Computed values

Ar at the Σ13 (320)[001] symmetric tilt grain boundary in fcc Cu, one solute atom per 0.69 nm²
functional: PBEsol
remark: the same calculation in r2SCAN missed its lab check
E_seg at the most favorable segregation site, relative to a substitutional site in bulk Cu (negative if bound): -1.48 eV

Ta solute at the CSL-matched Cu(111)‖Ti(0001) interface, 1 solute per 0.66 nm², 4:3 surface unit cell match, twist angle 30°, Ti strain -0.6% and -0.6%
functional: r2SCAN
remark: not checked against measurements; an idealized interface, with no sites tried inside the Ti
E_seg at the most favorable segregation site, relative to a substitutional site in bulk Cu (negative if bound): -0.41 eV